- sinoite (Si2N2O), Bi substitutional on Si, charge 0, spin 1/2, about C1 symmetry, nucleus: Si with 1 O at 1.63 Å and 3 N at 1.72 to 1.73 Å, 1.63 Å from the atom with the most spin: HSE06 (remark: the isotropic part lacks core polarization) smallest-magnitude principal value of the ²⁹Si hyperfine tensor 13.6 MHz, ²⁹Si hyperfine parameter A2 (principal values ordered by magnitude) 16.4 MHz, ²⁹Si A-tensor eigenvalue of greatest magnitude 16.5 MHz